Calculated properties

[HSE06-D3(BJ)//r2SCAN+rVV10] bare α-quartz SiO2(0001), closed by siloxane bridges, reaction Sn(NMe2)4 → Sn(NMe2)3* + NMe2* (dissociative adsorption), periodic surface cell, 1.44 nm² (remark: not checked against measurements; another bond may react more easily; may be largely strain): reaction energy ΔE, separated reactants → product = 2.58 eV
[rev-vdW-DF2//r2SCAN+rVV10] otherwise uncovered germanium (001) surface with 2×1 periodicity, reaction GeH3* → GeH2* + H* (decomposition of an adsorbed fragment; the group's H moves to a surface Ge atom that is three or more bonds from its site) at the two atoms of one dimer (Ge-GeH3 and Ge-H), periodic surface cell, 2.56 nm² (remark: not checked against measurements): ΔE_rxn = 0.50 eV, reaction energy for forming the product at the most favorable site found = -0.25 eV
[r2SCAN+rVV10//rev-vdW-DF2] reaction NiCp2* + H* → Ni(Cp)* + CpH* on Ni/Si-terminated NiSi(010) (axes b < a < c) (remark: this method puts whole depositions too far uphill): reaction energy at infinite separation of the adsorbed species = -2.89 eV
[r2SCAN+rVV10//rev-vdW-DF2] dissociation of adsorbed SiFI3 into adsorbed SiI3 and F on Mo/Si-terminated tetragonal MoSi2(110) (remark: not checked against measurements): reaction energy at infinite separation of the adsorbed species = 0.33 eV